With r2SCAN with a full core hole, we obtain for an O atom (neighbours Ga at 1.88 Å (which has 4 O), Ga at 1.89 Å (5 O), Ga at 1.93 Å (5 O)) in amorphous InGaZnO4 of low density (5.53 g/cm³) (defect-free, quenched sample 7, 1 eV broadening, energy scale calibrated to ZnO's measured peak) (remark: such values missed their lab check; a learned potential made the glass) an O K-edge absorption onset at a cross section of 0.25 Mb of 532.86 eV, an O K-edge absorption centroid position in the 528–548 eV window of 538.85 eV, an energy position of peak 1 of 2 in the O K-edge X-ray absorption near-edge structure of 534.8 eV and an E_peak (O K-edge XAS, 2nd of 2 peaks) of 539.1 eV.
Calculations on the S–Zr complex (SN–ZrAl) in AlN (charge -1, spin 1/2, about C1 symmetry, nucleus: Zr with 4 N at 2.13 to 2.50 Å and 1 S at 2.42 Å, part of the defect and with the most spin) with PBEsol on HSE06 geometries (remark: hardly checked against measurements for such a metal; the ground state is unsure; the orbital term is left out, and may be large; the isotropic part lacks core polarization) yield a Zr-91 spin-dipolar hyperfine constant A_dip (A∥ = A_iso + 2A_dip) of 11.6 MHz.
With PBEsol ΔSCF on HSE06 geometries, we obtain for an In atom (bonded to 4 O at 2.11 to 2.19 Å and 1 S at 2.57 Å; bonded to the added S; 0.8 Å into the amorphous Al2O3 from the interface) at an O vacancy with added S (charge +2; 1.6 Å into the amorphous InGaZnO4 from the interface) in a stack of a-Al2O3/a-InGaZnO4 stack (remark: atoms' shifts narrowly missed their lab check; one small model of the interface; the band offset between the layers probably has the wrong sign) an In 3d chemical shift from the average binding energy in the bulk-like region of the amorphous InGaZnO4 in the absence of the defect of 0.60 eV, an In 3d core-level shift in the initial-state approximation, relative to the average for atoms inside the amorphous InGaZnO4 in the absence of the defect of 0.61 eV and an In 3d final-state shift, referenced to the mean peak position in the interior of the pristine amorphous InGaZnO4 of -0.01 eV.
Calculations on Mg replacing Si at the coincidence heterointerface of the tetragonal polymorph of WSi2, (110) face, and the Ti-terminated (111) face of TiN (1 solute per 0.71 nm², 4:9 surface unit cell match, twist angle 0.2°, TiN strain 1.2% and 0.4%) with r2SCAN (remark: not checked against measurements; an idealized interface, with no sites tried inside the TiN; the conductor would break within itself first) yield an energy change on moving a substitutional solute atom from bulk WSi2 to the TiN fracture surface of -0.06 eV.
With r2SCAN with semicore states, we obtain for an O atom (bonded to 1 In, 1 Ga and 1 Zn at 1.90 to 2.10 Å) in amorphous multicomponent oxide with In, Ga and Zn cations in a mole ratio of 1:2:1 (sample 5, generated by quenching, no defect introduced) (remark: such values missed their lab check; a learned potential made the glass) a nuclear quadrupole coupling constant C_Q of ¹⁷O of 4.61 MHz.
Calculations on the reaction O-BEt2* + NH3 → O-BEt(NH2)* + C2H6 (co-reactant's ligand exchange; following O-H* + BEt3 → O-BEt2* + C2H6; the grafted B is bonded to one O of the surface) on hydroxylated α-cristobalite SiO2(101) (single silanols, 4.9 OH/nm²) (1.63 nm² supercell) with transition-state theory on RPBE//r2SCAN+rVV10 (remark: r2SCAN+rVV10 missed its lab check on barriers) yield a log10 reaction rate (s⁻¹ per free site, from the gas, 1 Torr, 100 °C) of -14.7, a log10 reaction rate (s⁻¹ per free site, from the gas, 1 Torr, 200 °C) of -11.4, a log10 reaction rate (s⁻¹ per free site, from the gas, 1 Torr, 300 °C) of -9.2, a log10 reaction rate (s⁻¹ per free site, from the gas, 1 Torr, 400 °C) of -7.6, a log_10 k(100 °C) for barrier crossing by the adsorbed reactant (k in s⁻¹) of -7.3 and a log_10 k(200 °C) for barrier crossing by the adsorbed reactant (k in s⁻¹) of -3.2.
Calculations on the ligand transfer F* + TiCl4 → Cl* + TiFCl3, which hands Cl to a top Ga atom (originally bonded to 3 N and 3 F) on GaN(0001), with three F for every four top Ga atoms (1.40 nm² cell) with r2SCAN+rVV10 (remark: this method missed its lab check on barriers; a higher saddle may lie on the way; a lower path may exist; other bonds change too; the polar slab has an unscreened field; the saddle may be that of another motion) yield an intrinsic activation energy (relative to the adsorbed reactant) of 0.61 eV, a ΔETS (relative to the separated reactants) of -1.98 eV and an energy barrier of the back reaction from the adsorbed products of 0.08 eV.
Calculations on the N–Sr complex (NO–SrHf) in HfZrO4 (Pc) (polar orthorhombic phase, Hf and Zr in alternate (001) planes, charge +2, spin 1/2, on the O site with 2 Hf and 1 Zr at a mean 2.11 Å, about C1 symmetry, nucleus: Zr with 7 O at 2.05 to 2.44 Å, 3.3 Å from the atom with the most spin) with r2SCAN on HSE06 geometries yield a ⁹¹Zr quadrupole coupling constant CQ of -57.5 MHz and a spin density integrated over the atom's Voronoi cell of 0.007 electrons.
Calculations on an O atom (bonded to C, and to 3 Cu of the surface) of intact adsorbed OCH3 on pristine copper (111) substrate (surface coverage 1.14 nm⁻²) with r2SCAN+rVV10 yield an internuclear distance of the oxygen-carbon bond of 1.43 Å, a bond length between adsorbate O and surface Cu of 2.00 Å and a vertical position with respect to the top non-H surface atom prior to adsorption of 1.3 Å.
With harmonic transition-state theory on rev-vdW-DF2, we obtain for the bond scission of adsorbed SiH2F2 that gives SiH2F* and F* on platinum (111) (remark: this method missed its lab check on barriers; it probably has a faster way to split; only an estimate, as no saddle converged; a reactant or product has no intact minimum) a log10 kb (s⁻¹ per site, unit coverages) at 300 °C of 13.1.
Calculations on the band of the O-H stretch of hydrogen-bonded OH bonded to two Al (the lower in wavenumber of 2 such; one mode per cell) at the reacting site before the step O-H* + HfCl4 → O-HfCl3* + HCl on amorphous Al2O3 with 7.2 OH per nm² (1.1 nm² cell) with rev-vdW-DF2 (remark: such values missed their lab check in r2SCAN+rVV10; one small patch, and a learned potential made the glass; other bonds also changed, which the equation doesn't show) yield a harmonic frequency ω of 3226 1/cm.
Calculations on the oxidation of the Si–Ge bond in the SiGe cluster model Si(GeH3)2(OH)-GeH3 by H2SO5 in aqueous solution (multi-step oxidation pathway, 3 extra explicit waters, 1 mol L⁻¹ pre-associated etchant) with LC-ωPBE-D3(BJ)/SMD//B3LYP-D4 (remark: this method missed its lab check; ωB97M-V's barriers for Ge and SiGe are far above those from measured etch rates) yield an effective activation Gibbs energy at 25 °C (maximum rise above the lowest preceding minimum, reactants included) of 93.6 kJ/mol and a log10 k (Eyring, per bond, k in s⁻¹, 25 °C, 1 M preassociated etchant) of -3.6.
Calculations on a free-standing (011) slab of polar orthorhombic (Pca21) ZrO2 with 12 cation layers (polar c axis, 38 Å² surface cell with 3 H2O adsorbed per face and 1 H⁺ moved from the P+ face to the P− face) with one-shot HSE06 on r2SCAN+rVV10 orbitals and geometries (remark: not checked against measurements) yield a surface energy per unit area (mean of both faces, relative to the crystal and free H2O at 0 K) of -0.1 J/m2 and an E − E_ref (ref.: bulk monoclinic P21/c with isolated H2O at 0 K) of 48.8 meV per cation.
With r2SCAN, we obtain for Ge at the Σ11 (332)[1-10] symmetric tilt grain boundary in bcc Mo (solute on the Mo site 1.9 Å away from the interface plane, boundary area of 0.93 nm² per solute atom) (remark: this method missed its lab check) an E_seg vs. substitutional solute in bulk Mo (E_seg < 0: segregation favored) of -0.57 eV.
Calculations on CHC(O)CCHO* + O* → CC(O)CCHO* + OH* on Ir(100) with harmonic transition-state theory on RPBE//rev-vdW-DF2 (remark: a lower minimum lies just before the saddle) yield a base-10 logarithm of the per-site forward rate constant in s⁻¹ at 200 °C and unit coverages of 5.8, a base-10 logarithm of the per-site forward rate constant in s⁻¹ at 300 °C and unit coverages of 7.1 and a base-10 logarithm of the per-site forward rate constant in s⁻¹ at 400 °C and unit coverages of 8.0.
With r2SCAN molecular dynamics, we obtain for a recoiling P atom in InP (F-43m) (bonded to 4 In, 144-atom cell at 0 K, kicked along [0.75 0.4 1], 54° from pointing at a bonded neighbour, on a line that passes 1.4 Å from the P atom 3.9 Å ahead) (remark: not checked against measurements; may be off, as a trajectory didn't conserve energy well) a threshold displacement energy for any permanent damage of 10.4 eV.
Calculations on an ordered monolayer of the thiol C11H24S (R-SH → RS* + H*, R = undecyl, H* on a surface anion) on clean rutile SnO2 (110) surface (Γ = 4.66 molecules nm⁻², 2/cell) with rev-vdW-DF2 (remark: this kind of calculation missed its lab check; sensitive to the slab's thickness) yield a monolayer thickness (top atom of the uncoated surface to top atom of the molecules, excluding H) of 12.5 Å.
Calculations on an O atom (bonded to 1 In and 3 Zn; 3.45 Å from the defect) at an O vacancy (charge 0; the missing O was bonded to 1 In and 3 Zn; nearest metals In at 1.7 Å, Zn at 1.8 Å, Zn at 2.1 Å, Zn at 2.5 Å and In at 3.3 Å) in a-In-Zn-O (cation ratio In:Zn = 1:3) with r2SCAN (remark: not checked against measurements; a learned potential made the glass; it may ionize in a larger cell; with the core hole its sign may differ) yield an initial-state oxygen 1s core-electron binding energy minus its mean value in the film without defects of -0.25 eV and an initial-state O 1s core-level shift (CLS) from the same atom's binding energy in the pristine structure of -0.07 eV.
Calculations on the band of the Si-O stretch of OH bonded to Si (4 modes per cell) at the reacting site after the step O-H* + MoO2Cl2 → O-MoO2Cl* + HCl on Si(111)–OH at 100% coverage of the Si atop sites (cell area 1.2 nm²) with PBEsol (remark: not checked against measurements; an idealized termination; the product may have lower forms) yield an infrared intensity I⊥ (per cell, field perpendicular to the surface plane) of 43 km/mol.
With rev-vdW-DF2, we obtain for MoF5 adsorbed at 6.5 CH3 nm⁻² precoverage on the Si-terminated tetragonal MoSi2(112) surface (surface cell area 1.24 nm²) (remark: this method missed its lab check on clean surfaces; the surface itself rearranges; the layer rearranges into a higher form than its reference, and a lower one may exist; the layer has a lower arrangement that the search missed; may include a further rebuilding of the surface) an energy of adsorption (negative = exothermic) of -0.98 eV and a weakening of adsorption relative to the clean surface (positive if weaker) of 1.78 eV.
Calculations on gaseous Bi(NH2)3 (name: triamidobismuth) with G0W0@ωB97X-D3(BJ)//ωB97X-D3(BJ) (remark: not checked against measurements) yield a binding energy of occupied level 8 counted down from the HOMO, degenerate levels counted once of 26.3 eV.
With HSE06, we obtain for the Zr–vacancy complex (ZrGa–VGa) in monoclinic Ga2O3 (ground-state structure at each charge state q) (remark: the supercell may bias an open shell's anisotropy; not checked against measurements) a slope of the defect formation energy versus biaxial strain in the (001) plane (tensile positive) for charge state 0 of -27 meV/% and a strain coefficient of the formation energy for uniaxial stress along [100], tension positive, charge state q = 0 of -27 meV/%.
Calculations on gaseous Cr(PF3) (name: (trifluorophosphine)chromium) with G0W0@ωB97X-D3(BJ)//ωB97X-D3(BJ) (remark: not checked against measurements) yield a binding energy of occupied level 13 counted down from the HOMO, degenerate levels counted once of 40.2 eV.
With HSE06, we obtain for Ga on Ge's site next to S on Ge's site in diamond-cubic Ge (Fd-3m) (at the measured lattice, charge 0, spin 1/2, about C3v symmetry, nucleus: Ge with 4 Ge at 2.45 Å, 7.94 Å from the atom with the most spin, mean of 6 alike) (remark: the cell is far too small for this state; sensitive to the k-mesh; the isotropic part lacks core polarization) a ⁷³Ge isotropic HF parameter a of -12.2 MHz and an anisotropic ⁷³Ge hyperfine coupling constant b (A∥ = a + 2b) of -0.24 MHz.
Calculations on the Si→Ru substitution at the coincident-site-lattice interface of C54 TiSi2(001) and cubic 3C-SiC(111) (Si-terminated) (solute coverage of one atom per 0.59 nm², surface unit cells matched 3:7, relative rotation 10.7°, 1.6% and 1% strain on SiC, a < b < c setting) with RPBE (remark: the same calculation in r2SCAN missed its lab check; an idealized interface, with no sites tried inside the SiC; may depend strongly on the coverage) yield a solute-induced change in the work of separation per solute atom in the Rice-Wang model, solute on the TiSi2 side after fracture (negative = embrittling) of 0.95 eV.
Calculations on a Si dangling bond (backed by one Ge, one O and one Si) with added Cl near the interface of SiO2 on Si0.5Ge0.5(001) strained to Si (0.7 Å into the Si0.5Ge0.5 from interface 2) with HISS (remark: one site in one model; shallow levels aren't counted; a lower structure may be missing) yield a stable charge from the valence band maximum to the conduction band minimum of Si0.5Ge0.5 of 0.00 e.
With r2SCAN, we obtain for a V_O–2H complex near the o-Hf0.5Zr0.5O2(100)/a-SiO2 interface (within non-crystalline SiO2, 0.6 Å from interface no. 1) (remark: one site in one model; includes a wider rearrangement of the stack; not checked against measurements) a binding energy (positive if bound) relative to 2 separate atoms of interstitial H 2.8 Å into the amorphous SiO2 (Fermi level at mid-gap of orthorhombic Hf0.5Zr0.5O2) of -0.08 eV.
Calculations on the Y–H complex (Y_Hf–H_i) in monoclinic HfO2 (ground-state structure at each charge state q) with r2SCAN (remark: not checked against measurements) yield an algebraically smallest eigenvalue of Pij, the elastic dipole tensor, in the 0 charge state (positive if the crystal expands) of 5.5 eV, an intermediate eigenvalue of the elastic dipole tensor in charge state 0 (positive for lattice expansion) of 9.7 eV and a maximum eigenvalue of the elastic dipole tensor Pij for q = 0 (positive = expansive) of 15.1 eV.
With RPBE//rev-vdW-DF2, we obtain for the reaction HCOOH* → COOH* + H* on Rh(111) precovered with 1.3 (Cp) per nm² (1.57 nm² cell) (remark: not checked against measurements) a ΔE of reaction with adsorbates at infinite separation of -0.48 eV.
Calculations on an F atom (bonded to 3 Ta of the surface) of reacted HF (split into F (on Ta) and H (on Ta)) on pristine tantalum (110) substrate (surface coverage 0.81 nm⁻²) with PBEsol ΔSCF on r2SCAN+rVV10 geometries (remark: not checked against measurements; other products may be lower) yield a F 1s BE shift (after adding the work function of the surface without adsorbates, reference: F attached to H in HF vapor) of -4.03 eV.
Calculations on a bilayer of GaSe-type Ga2SeTe (Te-Ga-Ga-Se from the bottom) on GaSe-type Ga2SeTe (Se-Ga-Ga-Te from the bottom) sliding from AbbA BaaB to AbbA CbbC stacking (sites labeled bottom to top, uppercase for anions and lowercase for cations) with rev-vdW-DF2 (remark: not checked against measurements; sensitive to the choice of valence shells) yield an interlayer binding energy (in AbbA BaaB stacking) of 16.55 meV/Å², an energy barrier to sliding out of AbbA BaaB stacking of 21.04 meV per unit cell, a sliding barrier per area (out of AbbA BaaB stacking) of 1.560 meV/Å², a barrier to interlayer sliding starting from AbbA CbbC stacking of 13.72 meV per unit cell and a peak interlayer shear stress (out of AbbA BaaB stacking) of 317 MPa.
With r2SCAN+rVV10, we obtain for a free-standing (11-20) film of 9 cation layers cut from hexagonal (P-3m1) La2O3 (indexed on a 3.9 × 3.9 × 6.1 Å cell, bare) (remark: not checked against measurements) an average bond distance in metal layer 1 counting inward from the surface (mean of top and bottom) of 2.330 Å, an average bond distance in metal layer 2 counting inward from the surface (mean of top and bottom) of 2.466 Å, an average bond distance in metal layer 3 counting inward from the surface (mean of top and bottom) of 2.454 Å, an average bond distance in metal layer 4 counting inward from the surface (mean of top and bottom) of 2.446 Å and an average bond distance in metal layer 5 counting inward from the surface (mean of top and bottom) of 2.450 Å.